Simulation summary

CaSr3S4 (P4/mmm, #123) was studied in evGW0@r2SCAN, where its calculated E_gap equals 4.36 eV.
Ir6Zn3Al2Ga (Immm, #71) (strained +2.4% in shear between [001] and [010]) was studied in HSE, where its calculated E_gap equals 0.00 eV.